At the DFT (PBEsol) level, the ledge along [001] on the (110)-oriented surface of RuAl (Pm3̄m) (unreconstructed single-layer step, vicinal (320) surface, terrace width 10.5 Å, most stable edge termination in PBEsol at mid-range chemical potentials, lowest-coordinated atom 8-fold Al, excess of 0.5 Al atoms per period relative to bulk plus terraces, for the 11-fold coordinated Al atom (cutoff 3.09 Å)) shows a displacement Δz from the ideal bulk site along the outward normal of the vicinal surface of -0.01 angstrom and a mean bond strain with respect to the bulk crystal of 0.0 %.
According to DFT (PBEsol), the ledge along [11̄0] on the (110)-oriented surface of NiAl (Pm3̄m) (unreconstructed monolayer-high step on vicinal (3 3 1̄) with 8.6 Å wide terraces, second most favorable edge termination in PBEsol at the midpoint of the chemical potential range, 7-fold Ni as its least coordinated atom, Al-deficient by 0.5 atoms per step repeat compared with bulk plus terraces, at the 11-fold coordinated Al atom with a 2.98 Å bond cutoff) has a displacement Δz from the ideal bulk site along the outward normal of the vicinal surface of 0.15 angstrom and a mean bond strain with respect to the bulk crystal of 1.1 %.